DFT results

CaPd2InGa (No. 129)
functional: WC
calculated energy gap: 0.00 eV

aluminum orthoarsenate (AlAsO4) (No. 65), (100) surface plane, 15.0 Å thin film
functional: DFT-LDA
calculated energy gap: 0.00 eV

Mn2AlO6, (10-10) film, about 8 Å thick (on the ordered crystal's own axes), with Cr for the outermost Mn
functional: HSE06 hybrid DFT
remark: doubtful
calculated energy gap: 2.32 eV

SrWGaO5 (No. 15)
functional: HISS
calculated energy gap: 0.00 eV